Simulation summary

compound & symmetry & system & functional & remark & isotropic part of the ²⁹Si hyperfine tensor [MHz] & anisotropic ²⁹Si hyperfine constant b (A∥ = a + 2b) [MHz] \\
\hline
4H-carborundum & - & Si-on-C antisite defect neighboring O in an interstitial position, 4H polytype, charge +1, spin 1/2, on the quasi-cubic site of C, about C1 symmetry, nucleus: Si with 1 O at 1.63 Å and 3 Si at 2.12 to 2.28 Å, part of the defect and with the most spin & DD-PBE0 on HSE06 geometries & this charge is never the stable one; the isotropic part lacks core polarization & -52.0 & -53.0 \\
sinoite (disilicon dinitride oxide) & - & Mn atom occupying a Si lattice site, charge -1, spin 2, about C1 symmetry, nucleus: Si with 1 O at 1.64 Å and 3 N at 1.68 to 1.74 Å, 3.0 Å from the atom with the most spin & hybrid DFT (HSE06) & the isotropic part lacks core polarization & -3.79 & -0.60 \\
diamond cubic elemental silicon & Fd-3m & substitutional Se impurity neighboring a substitutional Sn impurity, charge +1, spin 1/2, about C3v symmetry, nucleus: Si with 4 Si at 2.35 to 2.36 Å, 8.15 Å from the atom with the most spin, mean of 3 alike & r²SCAN on HSE06 geometries & probably depends on the cell's size; the isotropic part lacks core polarization & -8.98 & -0.21 \\
alpha-quartz silicon dioxide & P3_221 & Al atom occupying a Si lattice site neighboring Na in an interstitial position, charge +1, spin 1/2, about C1 symmetry, nucleus: Si with 4 O at 1.60 to 1.62 Å, 3.57 Å from the atom with the most spin & r²SCAN on HSE06 geometries & HSE06, which gave the structure, may spread the hole too far; the isotropic part lacks core polarization & 12.2 & -0.39 \\
HfSiO4 (hafnium orthosilicate) & I4_1/amd & Ti atom occupying a Hf lattice site neighboring a vacancy on the Si sublattice, charge -1, spin 1/2, about C2v symmetry, nucleus: Si with 4 O at 1.62 to 1.64 Å, 3.36 Å from the atom with the most spin, mean of 2 alike & r²SCAN on HSE06 geometries & the isotropic part lacks core polarization & 0.28 & -0.38 \\
β-trisilicon tetranitride & P6_3/m & Os atom occupying a Si lattice site, charge +2, spin 1, about Cs symmetry, nucleus: Si with 4 N at 1.71 to 1.80 Å, 3.26 Å from the atom with the most spin, mean of 2 alike & DD-PBE0 on HSE06 geometries & the ground state is unsure; the isotropic part lacks core polarization & -5.13 & -1.17 \\
BN (boron nitride) & F-43m & Si atom occupying a B lattice site neighboring a vacancy on the B sublattice, charge +1, spin 3/2, about Cs symmetry, nucleus: Si with 4 N at 1.65 to 1.71 Å, part of the defect, 4.03 Å from the atom with the most spin & r²SCAN on HSE06 geometries & the isotropic part lacks core polarization & 3.89 & -0.34 \\
zinc-blende Si0.5Ge0.5 & - & Fe atom occupying a Si lattice site, an ordered alloy, charge 0, spin 2, about C3v symmetry, nucleus: Si with 4 Ge at 2.40 to 2.42 Å, 3.88 Å from the atom with the most spin, mean of 3 alike & DD-PBE0 on HSE06 geometries & the isotropic part lacks core polarization & -3.27 & -0.24 \\
ZrSiO4 (zirconium orthosilicate) & I4_1/amd & F atom occupying an O lattice site neighboring a vacancy on the Si sublattice, charge 0, spin 1/2, about Cs symmetry, nucleus: Si with 4 O at 1.62 to 1.64 Å, 3.38 Å from the atom with the most spin & r²SCAN on HSE06 geometries & the isotropic part lacks core polarization & 0.26 & -0.38 \\